Computed values

crystal & symmetry & system & functional & remark & result \\
\hline
Co$_2$Ni$_6$Si$_2$V & Immm, #71 & - & r2SCAN & - & crystallographic density D$_x$ 7.88 g cm⁻³; atomization energy per atom 4.94 eV atom⁻¹; density of states at the Fermi energy 0.554 per eV per atom \\
GaMn$_6$Nb$_6$Si$_4$Zn & Pmm2, #25 & (131)-oriented surface & r2SCAN & - & surface energy γ 2.04 J/m2 \\
CoGeSm & P4/nmm, #129 & - & r2SCAN & 4f moments left out & maximum atomic magnetic moment μ$_{max}$ 1.47 μB; saturation magnetic polarisation J$_s$ 0.00 T; abs((N_↑ − N_↓)/(N_↑ + N_↓)) at E$_F$ 0.00 %; energy by which FM order is favored over the best competing order -37 meV per magnetic atom \\
AlInNi$_2$O$_5$ & C2/m, #12 & - & r²SCAN+U & - & crystallographic density D$_x$ 5.98 g cm⁻³; E$_{hull}$ (compound itself excluded from the hull) 65 meV/atom \\
CoHf$_2$P$_4$Sr & P3m1, #156 & - & r2SCAN & - & formation energy -1.06 eV atom⁻¹ \\
NiSe$_6$SnY$_2$ & C2/m, #12 & - & r²SCAN+rVV10 & - & volume per atom 25.1 Å3/atom \\
KMnO4 & Pnma, #62 & - & r²SCAN+rVV10 & - & computed VBM–CBM gap 2.20 eV \\
V4MnNiIrSn & R-3m & - & r2SCAN & - & crystallographic density D$_x$ 9.18 g cm⁻³; E$_{hull}$ (compound itself excluded from the hull) 103 meV/atom; atomization energy per atom 4.91 eV atom⁻¹; density of states at the Fermi energy 0.50 per eV per atom \\
CoCuSe$_2$ & Cm, #8 & - & r2SCAN & - & modulus of rigidity (G) 18 GPa; modulus of elasticity 50 GPa \\
Hf$_8$Mo$_8$Te$_{35}$ & P$\bar{3}$, #147 & spin polarization neglected & r²SCAN+rVV10 & - & formation energy -0.58 eV atom⁻¹ \\
F$_{12}$FeMn$_3$V$_2$ & P$\bar{1}$, #2 & - & r²SCAN+U & - & formation energy -2.89 eV atom⁻¹ \\
AcBaGe3 & #69 & - & HSE06 & - & volume per atom 31.2 Å3/atom \\